Computed values

r2SCAN predicts that Ba2NF [#166] has a formation energy of -1.97 eV/atom.